bixbyite Y2O3, N–vacancy defect pair (N_{O}–V_{Y}), charge -3, spin 1/2, on the Y site with 6 O at a mean 2.28 Å, about C1 symmetry, nucleus: Y with 1 N at 2.22 Å and 5 O at 2.27 to 2.36 Å, 2.22 Å from the atom with the most spin by DFT-HSE06 → net spin on the atom (in its Voronoi cell) 0.008 electrons, net s spin on the atom (in its PAW sphere) -0.001 electrons, net p spin on the atom (in its PAW sphere) 0.002 electrons, net d spin on the atom (in its PAW sphere) 0.005 electrons, net f spin on the atom (in its PAW sphere) 0.004 electrons
amorphous In-Zn oxide (In:Zn = 1:5), metal with a share of the trapped electrons at an O vacancy holding one H (charge -1; with two electrons trapped on metals) by LAK on r2SCAN geometries (remark: such values missed their lab check; a learned potential made the glass; most sites may ionize in a larger cell; some sites include a lasting rearrangement of the glass; most sites are probably less stable than at charge +1) → size of the quadrupole coupling C_Q of ⁶⁷Zn (mean over 22 sites where that is Zn) 24.1 MHz, size of the quadrupole coupling C_Q of ⁶⁷Zn (lowest of 22 sites where that is Zn) 11.0 MHz, size of the quadrupole coupling C_Q of ⁶⁷Zn (highest of 22 sites where that is Zn) 45.5 MHz, scatter (1σ) of the size of the quadrupole coupling C_Q of ⁶⁷Zn (over 22 sites where that is Zn) 11.0 MHz, size of the quadrupole coupling C_Q of ⁶⁷Zn (mean over the 4 sites where it's bonded to 2 O) 41.3 MHz, size of the quadrupole coupling C_Q of ⁶⁷Zn (mean over the 4 sites where it's bonded to 2 O and 1 H) 27.3 MHz
bare Rh(111), band of the bend of CH bonded to two C and Co (the 2nd highest in wavenumber of 6 such; one mode per cell) at the reacting site after the step CoCp(CO)2 → Co(C5H5)(CO)* + CO*, 1.0 nm² cell by rev-vdW-DF2 (remark: not checked against measurements; the product may have lower forms) → infrared intensity (per cell, field normal to the surface) 0.0 km/mol
RhSi [Pnma], He trapped at a vacancy of Si, He next to 4 Rh by DFT-r2SCAN (remark: rough, from a coarse k-mesh) → relaxation volume 0.0 Å³
cubic TiC [Fm-3m, cubic], vacancy-mediated migration of Os, substitutional on the Ti site, paired with V_Ti by RPBE on r2SCAN geometries (remark: not checked against measurements) → solute-vacancy binding energy (positive if they attract) 0.59 eV
orthorhombic Ni2Si [Pnma, orthorhombic], vacancy-mediated migration of Pt, at a Ni lattice site with a paired Ni vacancy, cell axes ordered b < a < c, rich limits bounded by the pure elements or by spontaneously forming vacancies, no competing compounds included by PBEsol on r2SCAN geometries (remark: the same calculation in r2SCAN missed its lab check; diffusion in real samples may be far faster) → activation energy of diffusion with equilibrium vacancies (Ni-rich) 2.45 eV, activation energy of diffusion with equilibrium vacancies (Si-rich) 1.51 eV
isolated slab with 8 metal-atom layers built from bulk ferroelectric Pca21 Hf0.5Zr0.5O2 in the (011) orientation, P ∥ c, alt. Hf/Zr planes, Cl⁻ ads. on (+) face, H⁺ ads. on (−) face, 1 each per 37 Å² by one-shot HSE06 on r2SCAN+rVV10 orbitals and geometries (remark: not checked against measurements; the bare film is only metastable) → energy change from the bare film (per pair of charges put on the faces, taking up HCl, negative if favorable) -2.999 eV
fluorinated bixbyite In2O3(111), with 3.4 bridging F per nm², surface In atom (bonded to 5 O, and to Cl of the adsorbate; 1.6 Å below the adsorbate-free surface's top heavy atom) beside reacted HCl (split into Cl (on In) and H (on O)), coverage 0.56 per nm² by PBEsol ΔSCF on r2SCAN+rVV10 geometries (remark: its lab check passed, but had no case like this; other products may be lower) → core-level In 3d5/2 binding-energy shift (relative to the substrate's own line) 0.86 eV
a-Ga2O3, O atom (bonded to 2 Ga at 1.77 to 1.79 Å), quenched structure 7, no defects by r2SCAN with semicore states (remark: such values missed their lab check; a learned potential made the glass) → quadrupole coupling C_Q of ¹⁷O -6.49 MHz
GaAs (F-43m) with Sn on 6.25% of the As sites (1.4×10²¹ cm⁻³), periodic array of neutral dopants, at the undoped r2SCAN lattice, no spin-orbit coupling by TASK on r2SCAN geometries (remark: not checked against measurements) → number of free holes per dopant 1
amorphous InGaZnO_x (In/Ga/Zn molar ratio 4/1/1), O atom (bonded to 1 In, 1 Ga and 2 Zn; 2.55 Å from the defect) at an O vacancy holding one H (charge -1; as H on metal; the missing O was bonded to 3 In and 1 Zn; nearest metals In at 1.9 Å, Zn at 2.2 Å, In at 2.3 Å, In at 2.5 Å and Ga at 3.2 Å) by DFT-r2SCAN (remark: not checked against measurements; a learned potential made the glass; it may ionize in a larger cell; metals trap two of the electrons, and in HSE06 such forms are almost never as stable as charge +1; without the cell's charged background, about 0.2 eV higher per unit of positive charge; with the core hole its sign may differ) → initial-state O 1s binding-energy shift (relative to its element's mean in the defect-free film) -0.07 eV, initial-state O 1s binding-energy shift (relative to the same atom without the defect) 0.01 eV
C on Si's site near the interface of nitrided SiO2 on the polar faces of 4H-SiC, 1.1 Å into the 4H-SiC from interface 2, the C face, (000-1), of 4H-SiC against nitrided SiO2, at a site bonded to 2 C + 2 N by HISS (remark: one site in one model; the same calculation in HSE06 missed its lab check) → effective correlation energy U (charge -2) 1.67 eV
tetragonal P42/nmc HfO2 with Y and V substituting 6.25% and 6.25% of the cations, respectively, unstressed, disorder represented by a single Hf28Y2V2O64 quasirandom cell by HSE06 on r2SCAN+rVV10 geometries (remark: not checked against measurements; the tetragonal cell is distorted, and is tetragonal only on average) → highest filled level relative to the polar Pca21 phase's (aligned at the anions) -0.11 eV, lowest empty level relative to the polar Pca21 phase's (aligned at the anions) 0.63 eV
In-Zn-O in the amorphous phase (In:Zn at. ratio 1:3), O atom (of those within 4 Å) whose 1s level changes most at an O vacancy holding one H (charge -1; with two electrons trapped on metals) by DFT-r2SCAN (remark: such values missed their lab check; a learned potential made the glass; most sites may ionize in a larger cell; some sites aren't minima in HSE06; some sites include a lasting rearrangement of the glass; most sites are probably less stable than at charge +1) → size of the quadrupole coupling C_Q of ¹⁷O (mean over the 3 sites where it's bonded to 1 In and 3 Zn) 2.50 MHz, size of the quadrupole coupling C_Q of ¹⁷O (mean over the 3 sites where it's bonded to 3 Zn) 3.97 MHz, size of the quadrupole coupling C_Q of ¹⁷O (mean over the 5 sites where it's bonded to 4 Zn) 2.43 MHz
nitrogen substituting for oxygen near the interface of amorphous HfO2 on amorphous InGaZn4O7, distance to interface 2 = 0.2 Å, in a-InGaZn4O7, nearest neighbors 2 × Hf, 1 × Zn by TASK (remark: one site in one model; shallow levels aren't counted; includes a wider rearrangement of the stack; a more oxidized form may be more stable) → stable charge with the Fermi level at the VBM of amorphous InGaZn4O7 5 e, stable charge with the Fermi level at the CBM of amorphous InGaZn4O7 -1 e
a single Ta adatom on Ni(100) by RPBE → distance to the nearest Ni atom (at the easiest hop's saddle) 2.19 Å, height above the clean surface's outermost atom (at the easiest hop's saddle) 1.48 Å, Bader charge (at the easiest hop's saddle) 0.82 e, magnitude of its Hirshfeld spin moment (at the easiest hop's saddle) 0.38 μB
surface reaction IrF2(ads) + H(ads) → IrF(ads) + HF(ads) on Ir(100) by harmonic transition-state theory on RPBE//rev-vdW-DF2 → log10 of the forward rate constant in s⁻¹ (200 °C, per site at unit coverages) 7.3, log10 of the forward rate constant in s⁻¹ (300 °C, per site at unit coverages) 8.3, log10 of the forward rate constant in s⁻¹ (400 °C, per site at unit coverages) 9.0, log10 of the backward rate constant in s⁻¹ (300 °C, per site at unit coverages) 3.2
In-Zn-O in the amorphous phase (In:Zn at. ratio 1:2), O atom (bonded to 2 In and 2 Zn at 1.97 to 2.25 Å), quenched structure 6, no defects by LAK on r2SCAN geometries (remark: such values missed their lab check; a learned potential made the glass) → quadrupole coupling C_Q of ¹⁷O 5.12 MHz
HfO2 with the monoclinic P21/c structure and 6.25% cationic substitution by Sn, coherent with the (111) plane of the polar phase at +2% biaxial strain, in its own most stable orientation, one SQS supercell (Hf30Sn2O64) by HSE06 on r2SCAN+rVV10 geometries (remark: not checked against measurements) → energy relative to the polar Pca21 film 4.9 meV per formula unit
theta-Al2O3, vacancy–H defect pair (V_{O}–H_{i}), charge 0, spin 1/2, on the O site with 3 Al at a mean 1.79 Å, about Cs symmetry, nucleus: Al with 1 H at 1.72 Å and 5 O at 1.85 to 2.01 Å, 3.37 Å from the atom with the most spin by PBEsol on HSE06 geometries (remark: this charge is never the stable one) → net spin on the atom (in its Voronoi cell) 0.058 electrons
the aqueous conversion of [Cd(C2H7O7P2)(H2O)4]⁺ (octahedral, singlet, ligand bound by 1 alcohol OH and 1 phosphoryl O, protonated at coordinated alcohol O and phosphoryl O ×3) to [Cd(C2H7O7P2)(H2O)5]⁺ (octahedral, singlet, ligand bound by 1 phosphoryl O, protonated at alcohol O and phosphoryl O ×3), balanced by liquid water; ligand, in any protonation state: 1-hydroxyethane-1,1-diphosphonate by PBE0-D3(BJ)/SMD//B3LYP-D4 with no outer waters (remark: not checked against measurements) → standard Gibbs energy change at 25 °C 5.7 kJ/mol
monoclinic BiSbTe3 [P2/m, monoclinic], Mn at the Bi position, chemically ordered alloy, elemental reservoirs (Δμi = 0 for all species) by rev-vdW-DF2 with HSE06 band edges (remark: an unsure finite-size correction; not checked against measurements) → formation energy with Fermi level in mid gap 0.27 eV, most stable charge with Fermi level in mid gap -1 e
the reaction SiH3CH3* → CH3* + SiH3* on Si-terminated CoSi2(111) precovered with 5.4 CH3 per nm², 1.12 nm² cell by rev-vdW-DF2 (remark: this method missed its lab check on clean surfaces' barriers; the surface itself rearranges; the layer rearranges into a lower form than its reference) → reverse activation barrier from the separately adsorbed products 2.63 eV
Rh(hfac)(CO)2(g) + CH3OH(g) → Rh(CH3O)(CO)2(g) + Hhfac(g), Hhfac: hexafluoroacetylacetone (enol), hfac: hexafluoroacetylacetonate by collision-limit rate theory on ωB97M-V//ωB97X-D3(BJ) (remark: this method missed its lab check on rates; no saddle was found, and the real rate may be far lower) → log10 of an upper bound on the rate constant in cm³ molecule⁻¹ s⁻¹ (100 °C, high-pressure limit) -30.7, log10 of an upper bound on the rate constant in cm³ molecule⁻¹ s⁻¹ (200 °C, high-pressure limit) -25.7, log10 of an upper bound on the rate constant in cm³ molecule⁻¹ s⁻¹ (300 °C, high-pressure limit) -22.5, log10 of an upper bound on the rate constant in cm³ molecule⁻¹ s⁻¹ (400 °C, high-pressure limit) -20.2